Simulation summary

Task: estimate the r2SCAN+D3(BJ) result for triclinic C7H7ClO4 (space group P-1, no. 2) (remark: doubtful).
Answer: mean electron mass 6.72 electron masses

Task: estimate the MS-PBEl result for SbGaO3 (space group Pnma).
Answer: mean electron mass 1.12 electron masses

Task: estimate the r2SCAN+D3(BJ) result for triclinic C12H18As2O5 (space group P1, no. 1) (under an applied pressure of 1.5 GPa).
Answer: mean electron mass 1.42 electron masses

Q: What does SCAN give for rhombohedral lanthanum aluminate (space group R-3c, no. 167)?
A: The mean electron mass is 0.72 electron masses.

Q: What does v2-sregTM give for CaPb2O5 (space group C2/c)?
A: The mean electron mass is 0.23 electron masses.

Q: What does rev-vdW-DF2 give for tetragonal Ca3SnO5 (space group I4/mcm, no. 140)?
A: The mean electron mass is 0.38 electron masses.

Q: What does r2SCAN-L give for cubic Mg2RuH6 (space group Fm-3m, no. 225) (under an applied pressure of 6 GPa)?
A: The mean electron mass is 0.75 electron masses.

Q: What does DFT-r2SCAN give for In4AlP2Sb3 (space group C2) (+3.6% shear strain between [001] and [010])?
A: The mean electron mass is 0.05 electron masses.